DFT results

Compound  Symmetry  Method  Elastic constant C13 [GPa]  Elastic constant C33 [GPa]  Elastic constant C44 [GPa]  Poisson's ratio (Hill average)  Longitudinal speed of sound in a polycrystal [km/s]  Transverse speed of sound in a polycrystal [km/s]
In₂YNaI₆  #146  DFT-PBEsol  11.27  14.24  5.26  0.385  2.060  0.892
PdZr  #129  DFT-HSE06  98.99  199.0  64.08  0.322  4.805  2.462